{"compound": "gaseous CoCl2Br", "system": "name: bromodichlorocobalt", "method": "G0W0@ωB97X-D3(BJ)//ωB97X-D3(BJ)", "remark": "not checked against measurements", "binding energy of occupied level 1, counted from the highest, with levels of like energy grouped [eV]": 10.9, "binding energy of occupied level 2, counted from the highest, with levels of like energy grouped [eV]": 11.2, "binding energy of occupied level 3, counted from the highest, with levels of like energy grouped [eV]": 11.4, "binding energy of occupied level 4, counted from the highest, with levels of like energy grouped [eV]": 11.5, "binding energy of occupied level 5, counted from the highest, with levels of like energy grouped [eV]": 12.0, "binding energy of occupied level 6, counted from the highest, with levels of like energy grouped [eV]": 12.2}
{"compound": "gaseous Bi(NH2)3", "system": "name: triamidobismuth", "method": "G0W0@ωB97X-D3(BJ)//ωB97X-D3(BJ)", "binding energy of occupied level 1, counted from the highest, with levels of like energy grouped [eV]": 8.5}
{"compound": "gaseous Sn(iPr)(NMe2)3", "system": "name: tris(dimethylamido)(isopropyl)tin", "method": "G0W0@ωB97X-D3(BJ)//ωB97X-D3(BJ)", "binding energy of occupied level 1, counted from the highest, with levels of like energy grouped [eV]": 7.8}
{"compound": "gaseous Cu(CO)2", "system": "name: dicarbonylcopper", "method": "G0W0@ωB97X-D3(BJ)//ωB97X-D3(BJ)", "remark": "not checked against measurements", "binding energy of occupied level 1, counted from the highest, with levels of like energy grouped [eV]": 6.0, "binding energy of occupied level 2, counted from the highest, with levels of like energy grouped [eV]": 10.6, "binding energy of occupied level 3, counted from the highest, with levels of like energy grouped [eV]": 11.2, "binding energy of occupied level 4, counted from the highest, with levels of like energy grouped [eV]": 11.5, "binding energy of occupied level 5, counted from the highest, with levels of like energy grouped [eV]": 14.7, "binding energy of occupied level 6, counted from the highest, with levels of like energy grouped [eV]": 15.0}
{"compound": "gaseous Ti(MeCp)Cl3", "system": "name: trichloro(methylcyclopentadienyl)titanium", "method": "G0W0@ωB97X-D3(BJ)//ωB97X-D3(BJ)", "remark": "not checked against measurements", "binding energy of occupied level 1, counted from the highest, with levels of like energy grouped [eV]": 9.7, "binding energy of occupied level 2, counted from the highest, with levels of like energy grouped [eV]": 10.8, "binding energy of occupied level 3, counted from the highest, with levels of like energy grouped [eV]": 11.5, "binding energy of occupied level 4, counted from the highest, with levels of like energy grouped [eV]": 12.0, "binding energy of occupied level 5, counted from the highest, with levels of like energy grouped [eV]": 12.4, "binding energy of occupied level 6, counted from the highest, with levels of like energy grouped [eV]": 12.4}
{"compound": "gaseous MoCl5(hmds)", "system": "name: (bis(trimethylsilyl)amido)pentachloromolybdenum", "method": "G0W0@ωB97X-D3(BJ)//ωB97X-D3(BJ)", "remark": "not checked against measurements", "binding energy of occupied level 1, counted from the highest, with levels of like energy grouped [eV]": 9.8, "binding energy of occupied level 2, counted from the highest, with levels of like energy grouped [eV]": 9.8, "binding energy of occupied level 3, counted from the highest, with levels of like energy grouped [eV]": 10.2, "binding energy of occupied level 4, counted from the highest, with levels of like energy grouped [eV]": 10.3, "binding energy of occupied level 5, counted from the highest, with levels of like energy grouped [eV]": 10.5, "binding energy of occupied level 6, counted from the highest, with levels of like energy grouped [eV]": 10.9}
{"compound": "gaseous LuO", "system": "name: lutetium monoxide", "method": "G0W0@ωB97X-D3(BJ)//ωB97X-D3(BJ)", "remark": "not checked against measurements", "binding energy of occupied level 1, counted from the highest, with levels of like energy grouped [eV]": 7.0, "binding energy of occupied level 2, counted from the highest, with levels of like energy grouped [eV]": 9.4, "binding energy of occupied level 3, counted from the highest, with levels of like energy grouped [eV]": 9.6, "binding energy of occupied level 4, counted from the highest, with levels of like energy grouped [eV]": 15.5, "binding energy of occupied level 5, counted from the highest, with levels of like energy grouped [eV]": 15.8, "binding energy of occupied level 6, counted from the highest, with levels of like energy grouped [eV]": 24.4}
{"compound": "gaseous As(NMe2)3", "system": "name: tris(dimethylamino)arsine", "method": "G0W0@ωB97X-D3(BJ)//ωB97X-D3(BJ)", "binding energy of occupied level 1, counted from the highest, with levels of like energy grouped [eV]": 7.9, "binding energy of occupied level 2, counted from the highest, with levels of like energy grouped [eV]": 8.0, "binding energy of occupied level 3, counted from the highest, with levels of like energy grouped [eV]": 9.0, "binding energy of occupied level 4, counted from the highest, with levels of like energy grouped [eV]": 10.2, "binding energy of occupied level 5, counted from the highest, with levels of like energy grouped [eV]": 11.6, "binding energy of occupied level 6, counted from the highest, with levels of like energy grouped [eV]": 12.2}
{"compound": "gaseous GaMe(iPr)", "system": "name: isopropyl(methyl)gallium", "method": "G0W0@ωB97X-D3(BJ)//ωB97X-D3(BJ)", "remark": "not checked against measurements", "binding energy of occupied level 1, counted from the highest, with levels of like energy grouped [eV]": 6.9, "binding energy of occupied level 2, counted from the highest, with levels of like energy grouped [eV]": 8.9, "binding energy of occupied level 3, counted from the highest, with levels of like energy grouped [eV]": 9.5, "binding energy of occupied level 4, counted from the highest, with levels of like energy grouped [eV]": 12.2, "binding energy of occupied level 5, counted from the highest, with levels of like energy grouped [eV]": 12.2, "binding energy of occupied level 6, counted from the highest, with levels of like energy grouped [eV]": 12.8}
{"compound": "gaseous SbCl2(NEt2)", "system": "name: dichloro(diethylamido)antimony", "method": "G0W0@ωB97X-D3(BJ)//ωB97X-D3(BJ)", "binding energy of occupied level 1, counted from the highest, with levels of like energy grouped [eV]": 8.9}
{"compound": "gaseous Nb(O)H", "system": "name: hydridooxoniobium", "method": "G0W0@ωB97X-D3(BJ)//ωB97X-D3(BJ)", "remark": "not checked against measurements", "binding energy of occupied level 1, counted from the highest, with levels of like energy grouped [eV]": 7.6, "binding energy of occupied level 2, counted from the highest, with levels of like energy grouped [eV]": 8.0, "binding energy of occupied level 3, counted from the highest, with levels of like energy grouped [eV]": 10.4, "binding energy of occupied level 4, counted from the highest, with levels of like energy grouped [eV]": 10.6, "binding energy of occupied level 5, counted from the highest, with levels of like energy grouped [eV]": 12.3, "binding energy of occupied level 6, counted from the highest, with levels of like energy grouped [eV]": 12.4}
{"compound": "gaseous C2H5F", "system": "name: fluoroethane", "method": "G0W0@ωB97X-D3(BJ)//ωB97X-D3(BJ)", "binding energy of occupied level 1, counted from the highest, with levels of like energy grouped [eV]": 12.7, "binding energy of occupied level 2, counted from the highest, with levels of like energy grouped [eV]": 12.8, "binding energy of occupied level 3, counted from the highest, with levels of like energy grouped [eV]": 14.3, "binding energy of occupied level 4, counted from the highest, with levels of like energy grouped [eV]": 14.6, "binding energy of occupied level 5, counted from the highest, with levels of like energy grouped [eV]": 16.0, "binding energy of occupied level 6, counted from the highest, with levels of like energy grouped [eV]": 17.3}
{"compound": "gaseous Mo(CO)2(NO)", "system": "name: dicarbonyl(nitrosyl)molybdenum", "method": "G0W0@ωB97X-D3(BJ)//ωB97X-D3(BJ)", "remark": "not checked against measurements", "binding energy of occupied level 1, counted from the highest, with levels of like energy grouped [eV]": 7.0, "binding energy of occupied level 2, counted from the highest, with levels of like energy grouped [eV]": 8.4, "binding energy of occupied level 3, counted from the highest, with levels of like energy grouped [eV]": 8.7, "binding energy of occupied level 4, counted from the highest, with levels of like energy grouped [eV]": 9.1, "binding energy of occupied level 5, counted from the highest, with levels of like energy grouped [eV]": 14.4, "binding energy of occupied level 6, counted from the highest, with levels of like energy grouped [eV]": 14.8}
{"compound": "gaseous LuI2", "system": "name: lutetium diiodide", "method": "G0W0@ωB97X-D3(BJ)//ωB97X-D3(BJ)", "remark": "not checked against measurements", "binding energy of occupied level 1, counted from the highest, with levels of like energy grouped [eV]": 7.2, "binding energy of occupied level 2, counted from the highest, with levels of like energy grouped [eV]": 10.0, "binding energy of occupied level 3, counted from the highest, with levels of like energy grouped [eV]": 10.0, "binding energy of occupied level 4, counted from the highest, with levels of like energy grouped [eV]": 10.4, "binding energy of occupied level 5, counted from the highest, with levels of like energy grouped [eV]": 11.4, "binding energy of occupied level 6, counted from the highest, with levels of like energy grouped [eV]": 17.2}
{"compound": "gaseous BMe(OH)2", "system": "name: dihydroxy(methyl)borane", "method": "G0W0@ωB97X-D3(BJ)//ωB97X-D3(BJ)", "binding energy of occupied level 1, counted from the highest, with levels of like energy grouped [eV]": 12.2, "binding energy of occupied level 2, counted from the highest, with levels of like energy grouped [eV]": 12.2, "binding energy of occupied level 3, counted from the highest, with levels of like energy grouped [eV]": 13.5, "binding energy of occupied level 4, counted from the highest, with levels of like energy grouped [eV]": 13.6, "binding energy of occupied level 5, counted from the highest, with levels of like energy grouped [eV]": 14.0, "binding energy of occupied level 6, counted from the highest, with levels of like energy grouped [eV]": 14.9}
{"compound": "gaseous ZrF2Cl2", "system": "name: dichlorodifluorozirconium", "method": "G0W0@ωB97X-D3(BJ)//ωB97X-D3(BJ)", "remark": "not checked against measurements", "binding energy of occupied level 1, counted from the highest, with levels of like energy grouped [eV]": 12.4, "binding energy of occupied level 2, counted from the highest, with levels of like energy grouped [eV]": 12.7, "binding energy of occupied level 3, counted from the highest, with levels of like energy grouped [eV]": 13.0, "binding energy of occupied level 4, counted from the highest, with levels of like energy grouped [eV]": 13.5, "binding energy of occupied level 5, counted from the highest, with levels of like energy grouped [eV]": 13.8, "binding energy of occupied level 6, counted from the highest, with levels of like energy grouped [eV]": 15.4}
{"compound": "gaseous AlEt3", "system": "name: triethylaluminium", "method": "G0W0@ωB97X-D3(BJ)//ωB97X-D3(BJ)", "binding energy of occupied level 1, counted from the highest, with levels of like energy grouped [eV]": 9.4}
{"compound": "gaseous PCl2(SH)", "system": "name: dichloro(sulfanyl)phosphine", "method": "G0W0@ωB97X-D3(BJ)//ωB97X-D3(BJ)", "binding energy of occupied level 1, counted from the highest, with levels of like energy grouped [eV]": 10.0, "binding energy of occupied level 2, counted from the highest, with levels of like energy grouped [eV]": 10.6, "binding energy of occupied level 3, counted from the highest, with levels of like energy grouped [eV]": 11.8, "binding energy of occupied level 4, counted from the highest, with levels of like energy grouped [eV]": 12.4, "binding energy of occupied level 5, counted from the highest, with levels of like energy grouped [eV]": 13.2, "binding energy of occupied level 6, counted from the highest, with levels of like energy grouped [eV]": 14.3}
{"compound": "gaseous Mg(OH)(Me-amd)", "system": "name: (N,N'-dimethylacetamidinato)(hydroxo)magnesium", "method": "G0W0@ωB97X-D3(BJ)//ωB97X-D3(BJ)", "binding energy of occupied level 1, counted from the highest, with levels of like energy grouped [eV]": 8.1}
{"compound": "gaseous AlClBr", "system": "name: bromochloroaluminium", "method": "G0W0@ωB97X-D3(BJ)//ωB97X-D3(BJ)", "remark": "not checked against measurements", "binding energy of occupied level 1, counted from the highest, with levels of like energy grouped [eV]": 8.9, "binding energy of occupied level 2, counted from the highest, with levels of like energy grouped [eV]": 11.3, "binding energy of occupied level 3, counted from the highest, with levels of like energy grouped [eV]": 12.4, "binding energy of occupied level 4, counted from the highest, with levels of like energy grouped [eV]": 12.8, "binding energy of occupied level 5, counted from the highest, with levels of like energy grouped [eV]": 13.2, "binding energy of occupied level 6, counted from the highest, with levels of like energy grouped [eV]": 14.6}
{"compound": "gaseous ZnMe(NHtBu)", "system": "name: (tert-butylamido)(methyl)zinc", "method": "G0W0@ωB97X-D3(BJ)//ωB97X-D3(BJ)", "binding energy of occupied level 1, counted from the highest, with levels of like energy grouped [eV]": 8.1}
{"compound": "gaseous SCl2", "system": "name: sulfur dichloride", "method": "G0W0@ωB97X-D3(BJ)//ωB97X-D3(BJ)", "binding energy of occupied level 1, counted from the highest, with levels of like energy grouped [eV]": 9.6, "binding energy of occupied level 2, counted from the highest, with levels of like energy grouped [eV]": 12.3, "binding energy of occupied level 3, counted from the highest, with levels of like energy grouped [eV]": 12.7, "binding energy of occupied level 4, counted from the highest, with levels of like energy grouped [eV]": 14.3, "binding energy of occupied level 5, counted from the highest, with levels of like energy grouped [eV]": 14.9, "binding energy of occupied level 6, counted from the highest, with levels of like energy grouped [eV]": 15.9}
{"compound": "gaseous CH2=CF", "system": "name: 1-fluorovinyl radical", "method": "G0W0@ωB97X-D3(BJ)//ωB97X-D3(BJ)", "remark": "not checked against measurements", "binding energy of occupied level 1, counted from the highest, with levels of like energy grouped [eV]": 10.7, "binding energy of occupied level 2, counted from the highest, with levels of like energy grouped [eV]": 10.8, "binding energy of occupied level 3, counted from the highest, with levels of like energy grouped [eV]": 10.9, "binding energy of occupied level 4, counted from the highest, with levels of like energy grouped [eV]": 15.4, "binding energy of occupied level 5, counted from the highest, with levels of like energy grouped [eV]": 16.8, "binding energy of occupied level 6, counted from the highest, with levels of like energy grouped [eV]": 17.3}
{"compound": "gaseous TiCl3(OPh)", "system": "name: trichloro(phenoxo)titanium", "method": "G0W0@ωB97X-D3(BJ)//ωB97X-D3(BJ)", "remark": "not checked against measurements", "binding energy of occupied level 1, counted from the highest, with levels of like energy grouped [eV]": 9.2, "binding energy of occupied level 2, counted from the highest, with levels of like energy grouped [eV]": 9.8, "binding energy of occupied level 3, counted from the highest, with levels of like energy grouped [eV]": 11.5, "binding energy of occupied level 4, counted from the highest, with levels of like energy grouped [eV]": 11.5, "binding energy of occupied level 5, counted from the highest, with levels of like energy grouped [eV]": 11.8, "binding energy of occupied level 6, counted from the highest, with levels of like energy grouped [eV]": 12.4}
{"compound": "gaseous Hf(SiCl3)(NMe2)3", "system": "name: tris(dimethylamido)(trichlorosilyl)hafnium", "method": "G0W0@ωB97X-D3(BJ)//ωB97X-D3(BJ)", "remark": "not checked against measurements", "binding energy of occupied level 1, counted from the highest, with levels of like energy grouped [eV]": 8.7, "binding energy of occupied level 2, counted from the highest, with levels of like energy grouped [eV]": 8.9, "binding energy of occupied level 3, counted from the highest, with levels of like energy grouped [eV]": 8.9, "binding energy of occupied level 4, counted from the highest, with levels of like energy grouped [eV]": 10.9, "binding energy of occupied level 5, counted from the highest, with levels of like energy grouped [eV]": 11.2, "binding energy of occupied level 6, counted from the highest, with levels of like energy grouped [eV]": 11.6}
{"compound": "gaseous Si(nPr)(OMe)3", "system": "name: trimethoxy(propyl)silane", "method": "G0W0@ωB97X-D3(BJ)//ωB97X-D3(BJ)", "binding energy of occupied level 1, counted from the highest, with levels of like energy grouped [eV]": 10.3, "binding energy of occupied level 2, counted from the highest, with levels of like energy grouped [eV]": 10.9, "binding energy of occupied level 3, counted from the highest, with levels of like energy grouped [eV]": 11.4, "binding energy of occupied level 4, counted from the highest, with levels of like energy grouped [eV]": 11.6, "binding energy of occupied level 5, counted from the highest, with levels of like energy grouped [eV]": 12.0, "binding energy of occupied level 6, counted from the highest, with levels of like energy grouped [eV]": 12.1}
{"compound": "gaseous VCp", "system": "name: (cyclopentadienyl)vanadium", "method": "G0W0@ωB97X-D3(BJ)//ωB97X-D3(BJ)", "remark": "not checked against measurements", "binding energy of occupied level 1, counted from the highest, with levels of like energy grouped [eV]": 5.9, "binding energy of occupied level 2, counted from the highest, with levels of like energy grouped [eV]": 8.1, "binding energy of occupied level 3, counted from the highest, with levels of like energy grouped [eV]": 8.7, "binding energy of occupied level 4, counted from the highest, with levels of like energy grouped [eV]": 9.4, "binding energy of occupied level 5, counted from the highest, with levels of like energy grouped [eV]": 9.6, "binding energy of occupied level 6, counted from the highest, with levels of like energy grouped [eV]": 13.5}
{"compound": "gaseous BH3(OMe2)", "system": "name: (dimethyl ether)trihydridoboron", "method": "G0W0@ωB97X-D3(BJ)//ωB97X-D3(BJ)", "binding energy of occupied level 1, counted from the highest, with levels of like energy grouped [eV]": 10.8, "binding energy of occupied level 2, counted from the highest, with levels of like energy grouped [eV]": 11.1, "binding energy of occupied level 3, counted from the highest, with levels of like energy grouped [eV]": 12.5, "binding energy of occupied level 4, counted from the highest, with levels of like energy grouped [eV]": 13.8, "binding energy of occupied level 5, counted from the highest, with levels of like energy grouped [eV]": 14.8, "binding energy of occupied level 6, counted from the highest, with levels of like energy grouped [eV]": 15.4}
{"compound": "gaseous CuHCl", "system": "name: chlorohydridocopper", "method": "G0W0@ωB97X-D3(BJ)//ωB97X-D3(BJ)", "remark": "not checked against measurements", "binding energy of occupied level 1, counted from the highest, with levels of like energy grouped [eV]": 11.1, "binding energy of occupied level 2, counted from the highest, with levels of like energy grouped [eV]": 11.7, "binding energy of occupied level 3, counted from the highest, with levels of like energy grouped [eV]": 12.0, "binding energy of occupied level 4, counted from the highest, with levels of like energy grouped [eV]": 12.7, "binding energy of occupied level 5, counted from the highest, with levels of like energy grouped [eV]": 13.9, "binding energy of occupied level 6, counted from the highest, with levels of like energy grouped [eV]": 14.3}
{"compound": "gaseous GaBr3(py)", "system": "name: tribromo(pyridine)gallium", "method": "G0W0@ωB97X-D3(BJ)//ωB97X-D3(BJ)", "binding energy of occupied level 1, counted from the highest, with levels of like energy grouped [eV]": 10.0}